First-principles data

HSE06 gives BaSr2Ga3 (P-1) (remark: doubtful: it includes the strain energy of another functional's geometry) a ΔH_mix relative to BaGa (R-3m) and SrGa (R-3m) of -0.716 meV per atom.
r²SCAN+SOC predicts that triclinic Ba₂SrGa₃ (P-1) has a ΔH_mix relative to BaGa (R-3m) and SrGa (R-3m) of 2.182 meV per atom.